Simulation summary

[GGA-PBEsol] ThAu2In (space group Fm-3m), (110) surface, 5.0 Å film: vacuum work function = 3.96 eV
[HSE] trigonal SrCaZn₂Si₂ (space group P3̄m1): electronic DOS in a window of about ±0.2 eV centered on the Fermi energy = 0.123 states/eV per atom
[HSE] orthorhombic Cr₃CAs (space group Cmcm) (remark: not the ground state): electronic DOS in a window of about ±0.4 eV centered on the Fermi energy = 0.358 states/eV per atom, near-EF spin polarization = -10.39 %, max. atomic spin moment ms = 2.170 μB
[r2SCAN+rVV10] monoclinic LaIrO₄ (001) surface (space group P2₁/c), film thickness 3.7 Å: ionization energy = 4.82 eV
[GGA-PBEsol] Mg2CoSn (space group P63/mmc): formation energy from the elements = -0.14 eV atom⁻¹
[GGA-PBEsol] KSb2Se4 (space group P-1), neutral Se-on-Sb antisite (3-fold site), 28-atom cell: theoretical largest gap near EF = 0.342 eV, theoretical HOMO-LUMO gap = 0.000 eV
[GGA-PBEsol] UIrGa5 (space group P4/mmm): electronic DOS in a window of about ±0.4 eV centered on the Fermi energy = 0.847 states/eV per atom
[r2SCAN+SOC] rhombohedral LaPtPdIn (space group R3m), Cd_In center, site fraction 1/8: electronic DOS in a window of about ±0.4 eV centered on the Fermi energy = 0.465 states/eV per atom
[mBEEF] rhombohedral LiAuH₂ (101̄0) surface (space group R3̄m), film thickness 9.1 Å: ionization energy = 4.50 eV
[LDA] monoclinic MgCd₂Zn₃Se₆ (space group Cm), neutral Zn_Cd center (site 1 of 2), 36-atom supercell, elemental reference states (remark: doubtful: it includes the strain energy of another functional's geometry): formation energy E_f = -0.16 eV
[GGA-PBEsol] RbNdO2 (space group R-3m), (11-20) surface, 3.6 Å film (remark: doubtful: the gap is so narrow that the bands may be crossed or inverted): theoretical band gap = 0.10 eV
[GGA-PBEsol] tetragonal Rb₂ZrCl₄Br₂ (space group I4/m): static dielectric constant ε0 = 7.3
[MACE-MPA-0 (machine-learned potential)] tetragonal YSi₂TaO₈ (space group I4̄m2): C44 = 76.46 GPa, Voigt-Reuss-Hill Poisson ratio ν_VRH = 0.307, speed of sound (longitudinal, polycrystalline) = 7.494 km s⁻¹, polycrystalline transverse sound velocity = 3.953 km s⁻¹, Debye temperature from elastic wave velocities = 584.3 K
[GGA-PBEsol] monoclinic La₆NO₅ (010) surface (space group C2/m), film thickness 16.3 Å: specific surface energy = 1.32 J/m^2
[r²SCAN] Sr4CuNi3Ge2Si2 (space group Fmm2): D_calc = 4.535 g cm⁻³, average nearest-neighbour interatomic distance = 2.603 Å, lattice parameter a = 8.167 Å, cell length b = 8.186 Å, c-axis length = 17.34 Å, average distance between Ni and its 4 nearest neighbours = 2.327 Å
[HSE12] Mg3Y3AgZn2 (space group P31m), neutral Zn-on-Y antisite, 27-atom cell: electronic DOS in a window of about ±0.4 eV centered on the Fermi energy = 0.526 states/eV per atom
[PBEsol+DMFT] monoclinic Fe₂Co₃Pt₄ (001) surface (space group C2/m), film thickness 15.0 Å: max. long-lived d moment (PM state) = 2.651 μB, maximum short-time (τ = 0) d-shell moment = 2.857 μB
[rSCAN] orthorhombic ScAu₃ (space group Pmmn) (remark: doubtful: it includes the strain energy of another functional's geometry): formation energy from the elements = -0.68 eV atom⁻¹
[GGA-PBEsol] trigonal Ga₂Al₄AsSb₅ (space group P3m1), neutral V_Al center (site 2 of 4), 36 atoms per supercell: theoretical HOMO-LUMO gap = 0.000 eV
[r²SCAN] orthorhombic Al₇P₃As₃Sb (space group Imm2), neutral V_As center (site 3 of 3), 28 atoms per supercell (remark: doubtful): net magnetic moment of the simulation cell (spin only) = 0.500 μB, max. atomic spin moment ms = 0.066 μB
[GGA-PBEsol] orthorhombic NiAgCu₂In₈ (space group C222): electronic DOS in a window of about ±0.4 eV centered on the Fermi energy = 0.392 states/eV per atom
[PET-OMat-S (machine-learned potential)] Sc2RuCo (space group P4/mmm), (110) surface, 8.8 Å film: specific surface energy = 1.69 J/m^2
[PET-OMAD-S+D3(BJ) (machine-learned potential)] In7AlP4As4 (space group Cmm2), neutral As vacancy (next to 4 In), 32-atom cell, from the pure elements: formation energy E_f = 2.21 eV
[vdW-DF] tetragonal TaCo₄Al₅ (101) surface (space group P4/mmm), film thickness 5.6 Å (remark: doubtful: it includes the strain energy of another functional's geometry): specific surface energy = 2.35 J/m^2
[r²SCAN] α-V₂O₅ (100) surface, film thickness 7.1 Å: ionization energy = 8.01 eV
[r²SCAN] Mg4MnPd5 (space group P4/mmm), (110) surface, 8.5 Å film (remark: not the ground state): specific surface energy = 1.31 J/m^2
[r²SCAN] monoclinic Pt₂GaSi (space group P2₁/m), neutral Gaᵢ center, 32 atoms per supercell: maximum host-atom displacement Δr_max = 0.352 Å
[HSE] In3GaAl2N6 (space group C2), (100) surface, 9.9 Å film: specific surface energy = 1.83 J/m^2
[optB88-vdW] tetragonal SrAgCuGe₂ (space group I4̄m2), neutral Agᵢ center, 25-atom supercell, elemental reference states (remark: doubtful: it includes the strain energy of another functional's geometry): formation energy E_f = 2.27 eV
[MACE-MPA-0 (machine-learned potential)] orthorhombic HfNiSi₃ (100) surface (space group Cmmm), film thickness 3.9 Å: specific surface energy = 1.47 J/m^2
[PET-OMat-S (machine-learned potential)] AlB2-type MgB₂, Bi_Mg center, site fraction 1/8: substitution energy = 3.60 eV
[GGA-PBEsol] monoclinic FePd₂Ni₆ (001) surface (space group C2/m), film thickness 10.8 Å: total magnetic moment per atom = 0.83 μB per atom